CdAgNaF4 (space group Imma, orthorhombic) by r2SCAN -> ΔEf -2.2 eV atom⁻¹